Simulation summary

Formula, Symmetry, Theory, Result
CsNaAl2I8, P-3, r²SCAN+rVV10, Cs 5p electron count per atom (filled states) 6.0; mean energy of the filled cesium 5p states measured from the valence band edge -7.22 eV; Al 3p electron count per atom (filled states) 1.7; I 5p electron count per atom (filled states) 5.4; mean energy of the filled iodine 5p states measured from the valence band edge -1.18 eV
Cu2 Sn1 Sr2, C2/c, DFT-r2SCAN, Cu 3d electron count per atom (filled states) 9.8; band center ε_3d − E_F of occupied Cu states -2.97 eV; Sn 5s electron count per atom (filled states) 1.7; band center ε_5s − E_F of occupied Sn states -7.36 eV; Sn 5p electron count per atom (filled states) 4.0; band center ε_5p − E_F of occupied Sn states -2.06 eV
Ni1 V7, I4/mmm, DFT-r2SCAN, V 3d electron count per atom (filled states) 4.0; band center ε_3d − E_F of occupied V states -1.56 eV; Ni 3d electron count per atom (filled states) 8.7; band center ε_3d − E_F of occupied Ni states -2.72 eV
Be6 Ir5 Li1, Immm, DFT-r2SCAN, Ir 5d electron count per atom (filled states) 8.0; band center ε_5d − E_F of occupied Ir states -2.89 eV
Ni3IrGa2, P2/m, DFT-r2SCAN, Ni 3d electron count per atom (filled states) 8.9; band center ε_3d − E_F of occupied Ni states -2.09 eV; Ir 5d electron count per atom (filled states) 8.0; band center ε_5d − E_F of occupied Ir states -3.38 eV; Ga 4s electron count per atom (filled states) 1.1; band center ε_4s − E_F of occupied Ga states -7.82 eV
Hf6RuBi2, P-62m, DFT-r2SCAN, Bi 6p electron count per atom (filled states) 3.6; band center ε_6p − E_F of occupied Bi states -3.85 eV
La5Au2Sn, I4/mcm, DFT-r2SCAN, Sn 5s electron count per atom (filled states) 1.4; band center ε_5s − E_F of occupied Sn states -7.13 eV; Sn 5p electron count per atom (filled states) 3.0; band center ε_5p − E_F of occupied Sn states -1.78 eV
Ni1 Pt14 W1, P4/mmm, DFT-r2SCAN, W 5d electron count per atom (filled states) 4.7; band center ε_5d − E_F of occupied W states -4.03 eV; Ni 3d electron count per atom (filled states) 8.7; band center ε_3d − E_F of occupied Ni states -2.10 eV; Pt 5d electron count per atom (filled states) 8.9; band center ε_5d − E_F of occupied Pt states -3.55 eV